| Formula | Space group | Theory | Calculated VBM–CBM gap [eV] |
|---|---|---|---|
| ZrTi5Ga2O2 | Amm2 | TM | 0.00 |